DFT results

| crystal | space group | theory | result |
|---|---|---|---|
| Ce2Rh | R-3m | DFT (LDA) | density of electronic states g(E) within roughly 0.2 eV on either side of the Fermi level 2.535 states/eV per atom; average electron speed at the Fermi level 1.498 10⁵ m/s |
| Rb2BaSnI6 (rubidium barium tin iodide) | R3 | DFT-PBEsol | polycrystalline shear modulus in the Voigt-Reuss-Hill approximation 3.71 GPa; aggregate Young's modulus Y (VRH) 10.22 GPa; C11 21.98 GPa; C12 14.92 GPa; C13 11.77 GPa; C33 13.45 GPa |